Simulation summary

Y3Ta6ON11 [Amm2] (close pair) was studied in DFT-r2SCAN, where its density of states within about 0.4 eV of the Fermi level equals 0.180 states/eV per atom and its interaction energy of the pair (negative for attraction) equals 0.062 eV.
Within BLYP, neutral V_Rh in Zr3IrRh2Zn3 [P31m] (27-atom supercell, elemental reference states) (remark: doubtful: it includes the strain energy of another functional's geometry) is found to have a formation energy of 2.33 eV.